DFT results

Formula & Symmetry & Case & Theory & Remark & Result \\
\hline
F2 Mn1 Sr2 Te2 & P-4m2 & neutral v_Sr center, 28-atom cell, chemical potentials of the pure elements & HSE06 hybrid DFT & doubtful: it includes the strain energy of another functional's geometry & ΔEf 6.17 eV \\
Co1 O2 Rb5 Te1 & P4/mmm & Ca_Rb center (10-fold site), on 1 of 20 sublattice sites & GGA-PBEsol & - & substitutional energy 0.18 eV \\